First-principles data

According to GGA-PBEsol, KYS2 (space group R-3m) (on the lattice of KLaS2) has a hole mass (harmonic mean over directions) of 1.848 m_e, a shear modulus (Hill average) of 22.26 GPa, a Young's modulus (Hill average) of 52.33 GPa, an elastic constant C11 of 66.69 GPa and an elastic constant C12 of 11.38 GPa. According to DFT-LDA, MnFeGe (space group #59) (+1.6% biaxial strain in the (001) plane) has a volume of 12.3 Å³ per atom. At the GGA-PBEsol level, BaCd₂ (space group #74) shows a bulk modulus of 33 GPa. At the PET-MAD-S 1.6 (machine-learned potential) level, Zr₄MoN₄ (space group #87) (+1.5% biaxial strain in the (001) plane) shows a volume of 13.1 Å³ per atom. At the B1WC level, As₂S₂Se (space group #160) (on the lattice of Sb2S2Se) shows a calculated smallest direct gap of 1.214 eV. According to PET-OMat-S (machine-learned potential), TaRuCo₂ (space group #139) has an elastic constant C44 of 151.6 GPa, a Poisson's ratio (Hill average) of 0.278, a longitudinal speed of sound in a polycrystal of 5.548 km/s, a transverse speed of sound in a polycrystal of 3.078 km/s and an elastic Debye temperature of 433.8 K. According to HSE, Mo2IrCu2Pt3 (space group Pmm2) has an energy of formation of -0.12 eV per atom. At the r²SCAN level, Mo₅Ni₆Al (space group #71) shows an energy of formation of -0.02 eV per atom. At the WC level, RbBe₄As₃ (space group #123) (on the lattice of CsBe4As3) shows a calculated band gap of 0.42 eV. At the PBEsol+DMFT level, TiV₂CrN₄ (space group #74) (Imma order with 46% unlike pairs) shows a largest lasting moment of a d shell in the paramagnet of 2.197 μB and a largest instantaneous moment of a d shell of 2.621 μB. According to HSE, TaCr₄Al₃ (space group #123) has a calculated band gap of 0.00 eV. At the HSE level, CaTlInPbCl₆ (space group #146) shows a calculated band gap of 4.47 eV.